Computed values

1. rhombohedral KNbO3 (R3m), +1.5% uniaxial strain along [1-100]: GGA-PBEsol strain energy 1.156 meV/atom, tension-positive uniaxial stress 1.886 GPa
2. Ge2As2Te5 (P-3m1, trigonal), -0.75% uniaxial strain along [11-20]: rVV10 strain energy 0.339 meV/atom, tension-positive uniaxial stress -0.499 GPa
3. Ga2AlNP2 (Imm2, orthorhombic), -3% biaxial strain in the (001) plane, other dimensions held: r2SCAN meta-GGA strain energy 26.73 meV/atom, average of the two in-plane principal stresses (tension taken as positive) -9.076 GPa
4. Hf2Mn3Ga (R-3m, rhombohedral), +1% biaxial strain in the (0001) plane, other dimensions held: PET-OMat-S (machine-learned potential) strain energy 3.227 meV/atom, average of the two in-plane principal stresses (tension taken as positive) 3.445 GPa
5. MgBiO3 (R-3, rhombohedral), +2% biaxial strain in the (10-10) plane, other dimensions held: MACE-MPA-0 (machine-learned potential) strain energy 9.527 meV/atom, average of the two in-plane principal stresses (tension taken as positive) 5.210 GPa
6. SnPt2S4Se2 (P3m1), -1.5% uniaxial strain along [1-100]: r2SCAN+D3(BJ) strain energy 2.125 meV/atom, tension-positive uniaxial stress -2.152 GPa
7. zircon-type hafnium orthosilicate, +1% biaxial strain in the (110) plane: r2SCAN meta-GGA strain energy 2.340 meV/atom, average of the two in-plane principal stresses (tension taken as positive) 3.455 GPa
8. TiSiC2 (R3m, rhombohedral), +1% uniaxial strain along [0001], other dimensions held: GGA-PBEsol strain energy 1.219 meV/atom, tension-positive uniaxial stress 3.659 GPa
9. ScAgSSe (Cm), -2% biaxial strain in the (010) plane: r2SCAN meta-GGA strain energy 6.611 meV/atom, average of the two in-plane principal stresses (tension taken as positive) -2.512 GPa
10. D1a WNi4, +1.2% uniaxial strain along [110]: PET-OMAD-S (machine-learned potential) strain energy 1.097 meV/atom, tension-positive uniaxial stress 2.602 GPa
11. CaMg2Bi2 (P-3m1), -1.5% biaxial strain in the (0001) plane: GGA-PBEsol strain energy 3.688 meV/atom, average of the two in-plane principal stresses (tension taken as positive) -1.335 GPa
12. Li2Zn2AsP (Cm), +1.2% uniaxial strain along [100]: GGA-PBEsol strain energy 0.737 meV/atom, tension-positive uniaxial stress 1.267 GPa
13. B1 yttrium mononitride, +2.4% shear strain between [001] and [110]: GGA-PBEsol strain energy 3.269 meV/atom, tangential stress 3.060 GPa
14. Ba3HfZrTiO9 (P3m1, trigonal), +1% biaxial strain in the (0001) plane: vdW-DF2 strain energy 2.576 meV/atom, average of the two in-plane principal stresses (tension taken as positive) 2.972 GPa
15. w-BN (P63mc), -3% uniaxial strain along [11-20]: r2SCAN meta-GGA strain energy 17.24 meV/atom, tension-positive uniaxial stress -31.41 GPa
16. lithium antimonide (Li3Sb) (Fm-3m, cubic), +3.6% shear strain between [110] and [001]: r2SCAN meta-GGA strain energy 3.583 meV/atom, tangential stress 1.819 GPa